Computed values

hexagonal GST124
functional: r2SCAN+rVV10
⟨q_Bader⟩(Ge): 0.44 e
⟨q_Bader⟩(Sb): 0.59 e
⟨q_Bader⟩(Te): -0.41 e